P-3m1 Ge2Sb2Te5(0001) on R-3m KPrS2(0001)
functional: r2SCAN+rVV10 with HSE06 band edges
remark: 4f levels left out
valence band offset (Ge2Sb2Te5 relative to KPrS2): -0.243 eV
conduction band offset (Ge2Sb2Te5 relative to KPrS2): -2.99 eV

Mg2PN3(100) (Cmc2_1)/TiO2(100) (P4_2/mnm) interface
functional: r2SCAN+rVV10
ideal work of separation (W_sep): 0.712 J/m²
d_min (film–substrate): 2.09 Å
interface dipole: -1.55 eV

NaInSe2(01-12) (R-3m)/HfO2(111) (Fm-3m) interface
functional: r2SCAN+rVV10
ideal work of separation (W_sep): 0.107 J/m²
d_min (film–substrate): 2.32 Å
interface dipole: 0.314 eV

film of NiAl(110) on rock salt-type KBr(001)
functional: r2SCAN+rVV10
interface distance d_int: 3.64 Å

ErAs(100) (Fm-3m)/ScN(100) (Fm-3m) stack
functional: r2SCAN+rVV10 with HSE06 band edges
remark: this method failed a lab check: a barrier's change between two metals on one substrate; 4f levels left out
Schottky barrier height for electrons: 0.161 eV
Schottky barrier height for holes: 0.763 eV

ErMg(100) (Pm-3m)/Sr2TiO4(001) (I4/mmm) interface
functional: r2SCAN+rVV10
remark: this method failed a lab check: work of separation
ideal work of separation (W_sep): 2.40 J/m²

AgCuS(010) (Cmcm)/AlInP2(001) (P-4m2) [zincblende (100)] interface
functional: r2SCAN+rVV10
ideal work of separation (W_sep): 0.879 J/m²
d_min (film–substrate): 2.49 Å
interface dipole: 0.690 eV

P-3m1 Sb2Te(0001) on P-4m2 Ga2AsP(001) [zincblende (100)], fit 4
functional: r2SCAN+rVV10
remark: this method failed a lab check: work of separation
ideal work of separation (W_sep): 0.538 J/m²